Calculated properties

Sr<sub>2</sub>RhPtN in P4/mmm was studied in DFT (r2SCAN), where its density of states within about 0.4 eV of the Fermi level equals 0.352 states/eV per atom.
Within r2SCAN+D3(BJ)-ATM, V<sub>Ba</sub>[0] in Ba<sub>2</sub>Cu<sub>4</sub>SnSb<sub>3</sub> in P-4m2 (30-atom simulation cell) is found to have a density of states within about 0.4 eV of the Fermi level of 0.382 states/eV per atom.
YFeGe<sub>2</sub> in R-3m was studied in DFT (r2SCAN) (remark: not the ground state), where its density of states within about 0.4 eV of the Fermi level equals 0.516 states/eV per atom, its spin polarisation near the Fermi level equals -44.10 % and its largest spin moment on one atom equals 2.265 μB.
Within DFT (r2SCAN), Sc3Cu2Zn3 in P-62m is found to have a density of states within about 0.4 eV of the Fermi level of 0.741 states/eV per atom.
Within DFT (PBEsol), V<sub>Zr</sub>[0] in MgZrGa<sub>6</sub> in P4/mmm (32-atom simulation cell) is found to have a density of states within about 0.4 eV of the Fermi level of 0.391 states/eV per atom.
V<sub>Zr</sub>[0] (site 2 of 3) in Zr<sub>3</sub>Nb<sub>2</sub>CN<sub>4</sub> in Cm (30-atom simulation cell) was studied in optB88-vdW, where its density of states within about 0.4 eV of the Fermi level equals 0.294 states/eV per atom.
Zn<sub>Zr</sub>[0] (site 2 of 3) in YZr<sub>5</sub>Zn<sub>6</sub> in Immm (24-atom simulation cell) was studied in hybrid DFT (HSE06), where its density of states within about 0.4 eV of the Fermi level equals 0.454 states/eV per atom.
A neutral Pd-on-Sc antisite (site 2 of 2) in Sc3Pd12Sb in P4/mmm (32-atom cell) was studied in DFT (PBEsol), where its density of states within about 0.4 eV of the Fermi level equals 0.681 states/eV per atom.
Within BEEF-vdW, Au<sub>Nb</sub>[0] in Zr<sub>2</sub>NbAu in P4/mmm (32-atom simulation cell) is found to have a density of states within about 0.4 eV of the Fermi level of 1.063 states/eV per atom.
MoPd<sub>6</sub>Zn in P4/mmm was studied in BEEF-vdW, where its density of states within about 0.4 eV of the Fermi level equals 0.704 states/eV per atom.
Within r2SCAN-L, Sb<sub>Si</sub> (5-fold site) in Ba<sub>2</sub>Al<sub>4</sub>Si<sub>3</sub>Ge in C222 (1 out of 9) is found to have a density of states within about 0.4 eV of the Fermi level of 0.357 states/eV per atom.
Within rev-vdW-DF2, Cl<sub>S</sub> (site 5 of 7) in TaW<sub>3</sub>S<sub>7</sub>Se in Pm (1 out of 28) is found to have a density of states within about 0.4 eV of the Fermi level of 0.202 states/eV per atom.
In<sub>Ge</sub> in YPt<sub>2</sub>Ge in Pnma (1 out of 8) was studied in DFT (r2SCAN), where its density of states within about 0.4 eV of the Fermi level equals 0.328 states/eV per atom.
V substituting for Hf in HfTi4NbN6 in P4mm (1 in 4) was studied in N12, where its density of states within about 0.4 eV of the Fermi level equals 0.456 states/eV per atom.
Within DFT (PBEsol), Ni substituting for Zn in PdAgZnIn in F-43m (1 in 8) is found to have a density of states within about 0.4 eV of the Fermi level of 0.311 states/eV per atom.
B11 TiAg in P4/nmm was studied in r2SCAN+rVV10, where its density of states within about 0.4 eV of the Fermi level equals 0.510 states/eV per atom.
Mg<sub>2</sub>Ni<sub>3</sub>In<sub>3</sub> in P6<sub>3</sub>/mcm was studied in v2-sregTM, where its density of states within about 0.4 eV of the Fermi level equals 0.385 states/eV per atom.
A neutral S vacancy in CoS2 in Pa-3 (24-atom cell) was studied in DFT (r2SCAN), where its density of states within about 0.4 eV of the Fermi level equals 0.300 states/eV per atom, its spin polarisation near the Fermi level equals 98.75 %, its net spin moment of the cell equals 8 μB and its largest spin moment on one atom equals 1.298 μB.
SrAu<sub>6</sub>Ga<sub>2</sub> in C2/m was studied in DFT (r2SCAN), where its density of states within about 0.4 eV of the Fermi level equals 0.327 states/eV per atom.
Within hybrid DFT (HSE06), MgTi<sub>2</sub>Pt<sub>2</sub>CuZn<sub>2</sub> in P-4m2 is found to have a density of states within about 0.4 eV of the Fermi level of 0.422 states/eV per atom.
CaSc<sub>4</sub>Se<sub>5</sub> in C2/m was studied in r2SCAN+SOC, where its density of states within about 0.4 eV of the Fermi level equals 0.480 states/eV per atom.
Ag<sub>Bi</sub> in rhombohedral Bi (1 out of 32) was studied in LAK, where its density of states within about 0.4 eV of the Fermi level equals 0.263 states/eV per atom.
Within hybrid DFT (HSE06), Nb substituting for Ti in NiAs-type TiSe in P63/mmc (1 in 18) (remark: doubtful: the k-mesh, or the interpolation on it, may be too coarse) is found to have a density of states within about 0.4 eV of the Fermi level of 0.422 states/eV per atom.
Sb<sub>Nb</sub> in K<sub>3</sub>ZrNb<sub>2</sub>O<sub>9</sub> in P-3m1 (1 out of 6) was studied in HISS, where its density of states within about 0.4 eV of the Fermi level equals 0.320 states/eV per atom.
Cs2Mo3As3 in P-6m2 was studied in hybrid DFT (HSE06), where its density of states within about 0.4 eV of the Fermi level equals 0.323 states/eV per atom.
Within DFT (r2SCAN), a neutral Al vacancy in YbAl2 in Fd-3m (24-atom cell) (remark: doubtful: the average over energy may be far from the value at the Fermi level itself, and can even change the other way) is found to have a density of states within about 0.4 eV of the Fermi level of 3.145 states/eV per atom.
Within DFT (PBEsol), V<sub>N</sub>[0] in Ta<sub>5</sub>MoN<sub>6</sub> in P-6 (36-atom simulation cell) is found to have a density of states within about 0.4 eV of the Fermi level of 0.275 states/eV per atom.
Within hybrid DFT (HSE06), Hg<sub>Zn</sub> in CaZnF<sub>5</sub> in C2/c (1 out of 4) is found to have a density of states within about 0.4 eV of the Fermi level of 0.238 states/eV per atom.
Y<sub>8</sub>Ge<sub>3</sub>Se<sub>5</sub> in R-3m was studied in DFT (r2SCAN), where its density of states within about 0.4 eV of the Fermi level equals 0.238 states/eV per atom.
Ga<sub>In</sub> in ScNi<sub>9</sub>In<sub>2</sub> in C2/m (1 out of 6) was studied in BEEF-vdW, where its density of states within about 0.4 eV of the Fermi level equals 1.103 states/eV per atom, its spin polarisation near the Fermi level equals -20.99 %, its net spin moment of the cell equals 6.129 μB and its largest spin moment on one atom equals 0.278 μB.
Within DFT (PBEsol), Ga substituting for In in PdCu4In in F-43m (1 in 4) is found to have a density of states within about 0.4 eV of the Fermi level of 0.375 states/eV per atom.
Ta<sub>7</sub>MoSi<sub>4</sub> in Imma (well-separated dopants) was studied in DFT (r2SCAN), where its density of states within about 0.4 eV of the Fermi level equals 0.581 states/eV per atom and its interaction energy of the pair (negative for attraction) equals 0.001 eV.